| crystal | system | method | remark | result |
|---|---|---|---|---|
| β-Si3N4(0001) with NH2 and NH coverages of 6.0 and 6.0 nm⁻² | band of the bend of NH bonded to two Si (one mode per cell) at the reacting site after the step N-MoF5* + NH3 → N-MoF4(NH2)* + HF (earlier: MoF6 binds at N-H and loses F as HF; one surface proton had also moved), in-plane cell area of 1.5 nm² | rev-vdW-DF2 | not checked against measurements; the product may have lower forms | infrared band strength per cell for out-of-plane polarisation 2.9 km/mol |
| amorphous Ga2O3 | reaction Ga-O + H2S → Ga-SH + H-O of one molecule with one Ga-O bond, at one 1.88 Å bond picked as typical, with the attacked Ga bonded to 4 O, and the leaving O to 3 Ga at angles of 123° and 136° to the bond, in the product | r2SCAN+rVV10 | a learned potential made the glass; other bonds change too; the molecule falls apart with no barrier | partial charge of the attacked gallium from Bader analysis 1.83 e; partial charge (Bader) on the leaving O -1.32 e; AIM charge on the sulfur atom from the reactant molecule -0.38 e; Bader charge q(H) of the transferred atom 0.64 e |
| alpha-quartz SiO2 | P_Si–P_Si pair, μ_tot(q = -1) = 1 μB, μ_tot(q = -2) = 0 μB, q = -1 in a metastable atomic configuration | HISS | one charge is never the lowest (negative U); such values missed their lab check | vertical transition energy for radiative electron capture, initial charge state -1 0.58 eV; vertical photoionization energy for electron emission from charge state -2 4.47 eV; E_em for hole capture at q = -2 (vertical, if radiative) 4.50 eV; E_opt (vertical), hole photoionization to the valence band from charge -1 8.39 eV |
| amorphous In-Ga oxide (In:Ga = 2:1) | O atom (neighbours Ga at 1.85 Å (which has 5 O), Ga at 1.96 Å (5 O), In at 2.08 Å (5 O)), defect-free, quenched sample 5 | LAK ΔSCF on r2SCAN geometries | not checked against measurements; a learned potential made the glass | O 1s core-level binding energy shift relative to the O average in the defect-free film 0.15 eV |
| reaction Ru(C6H6)(chd)* + O* → Ru(chd)* + cyclo[CH(O)CHCHCHCHCH]* on Ru(10-11) | chd: 1,3-cyclohexadiene | harmonic transition-state theory on optB88-vdW//rev-vdW-DF2 | the same calculation in rev-vdW-DF2 missed its lab check on barriers; an adsorbate's ring lies on the surface, and has nearly left its metal; only an estimate, as no saddle converged | log10 of the reverse rate constant in s⁻¹ at 300 °C, per site at unit coverages -13.7 |
| hydroxylated α-Al2O3(0001) (15.3 bridging OH/nm²) | band of the Ru-C stretch of C bonded to O and Ru (mixed with the skeletal bend at C bonded to O and Ru; skeletal bend at Ru bonded to six C and O; one mode per cell) at the reacting site after the step Ru(chd)(CO)3 → Ru(chd)(CO)2* + CO (chd = 1,3-cyclohexadiene), in-plane cell area of 1.4 nm² | r2SCAN+rVV10 | the product may have lower forms | mean length of the bonds involved in the stretch 1.868 Å; bond-projected interatomic force constant in Cartesian coordinates 12.5 eV/Å²; contribution of the assigned motion to the band 28 % |
| CH2CH2I adsorbed on Mo(110) precovered with 10.7 F per nm² | 1.12 nm² cell | rev-vdW-DF2 | the layer rearranges into a higher form than its reference, and a lower one may exist; an adsorbed state may be short-lived; the layer has a lower arrangement that the search missed | q_Bader(ads) -0.17 e; work-function difference between the surface with and without the adsorbate -0.59 eV; top harmonic vibrational frequency of the adsorbed species 3053 1/cm |
| the aqueous cleavage of the Si-O bond of Si(OH)2F-OSi(OH)3 (a cluster model of SiO2) by HF | 4 further explicit waters, etchant at 1 mol/L, associative path | B3LYP-D4/C-PCM | this method missed its lab check | Gibbs free energy increase at 25 °C between the two points that define the ωB97M-V barrier 33.3 kJ/mol |